{"formula": "cleavage of the Sn–O bond by H3PO4 in water for the Sn(OH)3-OSn(OH)3 cluster model of SnO2", "case": "no further explicit waters, etchant at 1 mol/L, a path on which the metal first binds the new group", "xc": "ωB97M-V/SMD//B3LYP-D4", "remark": "this method missed its lab check; the metal has fewer neighbors than in many solids, so may react far more easily than its film; the metal may hold too few waters; ωB97M-V's barriers on metals are below measured ones; forms with a further bridge, which can be much lower, were left out", "gas-phase electronic energy component of the Gibbs free energy of activation at 25 °C [kJ/mol]": 56.1, "contribution of implicit solvation to the free energy of activation at 25 °C [kJ/mol]": -14.8, "ZPE part of the Gibbs barrier (25 °C) [kJ/mol]": 1.0, "thermal enthalpy component of the free energy barrier at 25 °C [kJ/mol]": -2.5, "entropy term (-TΔS) of the free energy barrier at 25 °C [kJ/mol]": 4.8}